Computed values

hydroxylated α-quartz SiO2(0001) (9.7 geminal silanols/nm²), etch step (*O)2SiF(OH) + HF(g) → (*O)2SiF2 + H2O(g) (HF replacing OH), simulation box with 1.44 nm² in-plane area | r2SCAN+rVV10 | E_HOMO of the reacted slab (E_vac = 0, any gas product removed): -8.17 eV | bottom of the slab's unoccupied states relative to vacuum at the end of the step, with any evolved gas removed: -1.96 eV | outward surface dipole change per cell from before to after the step, with any gas-phase product removed: -0.02 e Å
NH2/NH-terminated amorphous Si3N4 (4.3 NH2/nm², 4.3 NH/nm²), full inhibitor layer of isopropanol (bound by iPrOH → C3H7O* + H*, opening a bond of the surface), lateral cell area 1.16 nm², 1.7 molecules per square nanometre | r2SCAN+rVV10 (remark: one more molecule would fit; one patch of a glass that a learned potential made; sensitive to the site; the slab has a lower form; this layer may not form) | highest occupied level of the slab relative to vacuum: -4.45 eV | lowest unoccupied eigenvalue of the slab, aligned to the vacuum level: -0.65 eV